Simulation summary

compound; symmetry; case; functional; result
Co2Ge; P4/nmm; (001) surface, 5.8 Å film; r2SCAN+rVV10; "density of states N(E) averaged over approximately EF ± 0.2 eV 0.697 states/eV per atom; spin polarization near the Fermi level -24.44 %; maximum atom-resolved spin moment 1.591 μ_B"
Mg₂LaAs₂; #164; (101̄1)-oriented surface, 10.0 Å film; MS0; density of states N(E) averaged over approximately EF ± 0.2 eV 0.426 states/eV per atom
Sr₂Pd₂Ag; #127; (100)-oriented surface, 11.1 Å film; WC; density of states N(E) averaged over approximately EF ± 0.2 eV 0.357 states/eV per atom
Ta₂RuPt; #12; -; PBEsol; density of states N(E) averaged over approximately EF ± 0.2 eV 0.833 states/eV per atom
Ti₄RhAg; #123; (110)-oriented surface, 4.2 Å film; r2SCAN; density of states N(E) averaged over approximately EF ± 0.2 eV 1.528 states/eV per atom
ordered Sr₁.₅Ca₀.₅Zn; #123; (110)-oriented surface, 10.9 Å film; vdW-DF3-opt1; density of states N(E) averaged over approximately EF ± 0.2 eV 1.065 states/eV per atom
MoIr; -; (110) thin film, about 10 Å thick ({100} on the underlying cubic axes); vdW-DF; density of states N(E) averaged over approximately EF ± 0.2 eV 0.991 states/eV per atom
ZrRuFeSn; F-43m; (110) surface, 11.1 Å film; vdW-DF-cx; "density of states N(E) averaged over approximately EF ± 0.2 eV 0.724 states/eV per atom; spin polarization near the Fermi level -49.40 %; maximum atom-resolved spin moment 1.969 μ_B"